tetragonal FePtPdNi(100) [I-4m2], 7.6 Å film by r²SCAN (remark: doubtful: it includes the strain energy of another functional's geometry) => surface energy γ 2.1 J/m2
tetragonal Li2AgPSe4 [I-42m] by HSE06 => ΔEf -0.7 eV/atom
triclinic CsAgRuBrCl5 [P1] by HSE06 (remark: doubtful: the cells may be in different spin or electronic states, so their differences needn't come from the stated change) => largest on-site spin moment 1.565 Bohr magnetons
monoclinic BaCuSn(110) [C2/m], 8.3 Å film by HSE06 => DOS near EF (about ±0.2 eV) 0.597 states/eV per atom
monoclinic Mg2Cd3Se2Te3(010) [Cm], 8.9 Å film by GGA-PBEsol => EA 3.8 eV
tetragonal ScRh2Si2(100) [I4/mmm], 5.9 Å film by LDA => work function 4.5 eV
orthorhombic Ga5AlP2As4 [Pmm2], neutral aluminum-on-gallium antisite (site 4 of 5), 24-atom cell, from the pure elements by LDA (remark: doubtful: it includes the strain energy of another functional's geometry) => ΔEf -0.4 eV
L12 TaIr3 [Pm-3m] by HISS => DOS near EF (about ±0.4 eV) 0.190 states/eV per atom